Calculated properties

* an uncharged 180° domain wall in an NbOI2-type monolayer of NbOCl2, at +4% strain along the metal-oxygen chain axis with the other axis held, started between two pairs of chains, two walls per 4 cells: r2SCAN+rVV10 (remark: not checked against measurements; the wall may be at a saddle, and functionals differ widely) domain wall energy (negative if stripe domains are favored) 0.05 meV/Å, wall width (steepest-slope definition, between rows) 3.7 angstrom, peak polar displacement between the walls normalised to that of the uniformly polarised layer 1
* an uncharged 180° domain wall in an NbOI2-type monolayer of NbOFCl (F above, Cl below), started within a pair of chains, two walls per 2 cells: GGA-PBEsol (remark: not checked against measurements; the wall may be at a saddle, and functionals differ widely) domain wall energy (negative if stripe domains are favored) -0.68 meV/Å, peak polar displacement between the walls normalised to that of the uniformly polarised layer 1.03